{"formula": "Ba₄Al", "sg": "No. 87", "xc": "DFT-r2SCAN", "calculated E_g [eV]": 0.00}
{"formula": "SrZnSn", "sg": "No. 187", "xc": "DFT-PBEsol", "calculated E_g [eV]": 0.00}